At the r2SCAN+rVV10 level, C9H9N3O5 (P-1, #2) shows a cell volume per atom of 9.3 Å³ per atom.
According to r2SCAN meta-GGA, Ta4Ru5Rh (C2/m, #12) has an unscreened Drude plasma energy of 3.16 eV, an unscreened plasma energy (minimum over polarisation directions) of 2.17 eV, a solar-weighted absorptance of an optically thick sample of 43 %, a T_lum (film thickness 10 nm) of 12 %, a bandwidth of hyperbolic dispersion of 0.00 eV and a mean imaginary dielectric constant ε₂ due to interband transitions at wavelengths of 800 to 2500 nm of 34.
At the r2SCAN meta-GGA level, V2MoCr (R-3m, #166) shows a mean imaginary dielectric constant ε₂ due to interband transitions at wavelengths of 800 to 2500 nm of 50.
According to r2SCAN meta-GGA, La2YAu (Imm2, #44) has an average Bader volume of La of 31.4 Å3, an average Bader volume of Y of 25.3 Å3 and an average Bader volume of Au of 36.7 Å3.
At the r2SCAN+rVV10 level, SrCa2LaSe4 (P2/m, #10) shows an elastic constant C11 of 100 GPa, an elastic constant C12 of 29.9 GPa, an elastic constant C13 of 38.4 GPa, an elastic constant C22 of 101 GPa, an elastic constant C23 of 41.2 GPa and an elastic constant C33 of 89.6 GPa.
At the r2SCAN meta-GGA level, GdYRu2Si4 (Pm, #6) shows a Ru–Si nearest-neighbor distance of 2.33 Å, an Y–Si nearest-neighbor distance of 2.94 Å and a Gd–Si nearest-neighbor distance of 2.95 Å.
According to r2SCAN+U, CrTaO4 (P21/c) has a magnitude of the Ta quadrupole coupling constant of 1828 MHz and a highest zero-field quadrupole resonance frequency of the Ta nuclei of 392 MHz.
According to r2SCAN meta-GGA, TiV2Ga (Ama2, #40) has a cell volume per atom of 14.8 Å³ per atom.
At the r2SCAN meta-GGA level, BaHgBe2F8 (C2/m, #12) shows an effective mass of holes in the b direction of 8.1 mₑ and a mh* (⊥ bc plane) of 11 mₑ.
At the HSE06 hybrid DFT level, Mg2NiWO6 (R3, #146) shows a calculated band gap Eg of 4.13 eV.
According to r2SCAN+rVV10, C10H8CdN6Se2 (P21/c) has a principal EFG component Vzz at the Cd site of 7.80 ×10²¹ V/m², an EFG asymmetry parameter η at the Cd site of 0.53, a principal EFG component Vzz at the Se site of 55.2 ×10²¹ V/m² and an EFG asymmetry parameter η at the Se site of 0.20.
At the HSE06 hybrid DFT level, Ba2Sr2Fe4O11 (Cmmm, #65) shows a calculated band gap Eg of 0.00 eV.
At the r2SCAN meta-GGA level, BaAu12 (I4/mmm, #139) shows an average net Bader charge per Ba atom of 1.42 e and an average net Bader charge per Au atom of -0.12 e.
According to r2SCAN+rVV10, CaSbS2I (C2/m, #12) has a 5s orbital population per Sb atom (occupied states) of 1.9, an occupied Sb 5s band center relative to the valence band maximum of -8.03 eV, a 5p orbital population per Sb atom (occupied states) of 2.3, a 3p orbital population per S atom (occupied states) of 4.8, an occupied S 3p band center relative to the valence band maximum of -2.38 eV and a 5p orbital population per I atom (occupied states) of 5.6.
At the r2SCAN+rVV10 level, La5AsTe4 (I4/mmm, #139) shows a worst-axis ρ0λ of 30.7 ×10⁻¹⁶ Ω m².
At the r2SCAN meta-GGA level, TiFeCoNi (Pmmm, #47) shows a L* of 84, a CIELAB a* of -3, a CIELAB b* of 3 and a chroma in the CIE L*a*b* colour space of 4.